Calculated properties

Within UppASD on a fit to orders in HSE06, perovskite YFeO3 is found to have a Néel temperature that the spin dynamics takes of 682 K, a frequency of the highest magnons at 300 K of 15.3 THz and a width of the highest magnons' line at 300 K of 1.3 THz.

Within UppASD on a fit to orders in HSE06, rhombohedral BiFeO3 (space group R3c) is found to have a Néel temperature that the spin dynamics takes of 702 K, a frequency of the highest magnons at 300 K of 16.0 THz and a width of the highest magnons' line at 300 K of 1.2 THz.

Within UppASD on a fit to orders in HSE06, Ba3FeNb2O9 (space group P-3m1) is found to have a Néel temperature that the spin dynamics takes of 6.0 K.

FeO (space group C2/c) was studied in UppASD on a fit to orders in HSE06, where its Néel temperature that the spin dynamics takes equals 414 K, its frequency of the highest magnons at 300 K equals 10.5 THz and its width of the highest magnons' line at 300 K equals 1.1 THz.

Within UppASD on a fit to orders in HSE06, CuFe2GaTe4 (space group I-42m) is found to have a Néel temperature that the spin dynamics takes of 326 K and a width of the highest magnons' line at 300 K of 3.3 THz.